First-principles data

bare wurtzite ZnO(101̄0) surface, surface Zn atom (bonded to 3 O, and to Cl of the adsorbate; 0.1 Å below the adsorbate-free surface's top heavy atom; one of 2 alike) beside intact adsorbed HfCl4, adsorption density 0.75 nm⁻² by PBEsol ΔSCF on r2SCAN+rVV10 geometries (remark: its lab check passed, but had no case like this) -> binding energy offset of the zinc 2p3/2 photoemission peak from the substrate's own peak 0.95 eV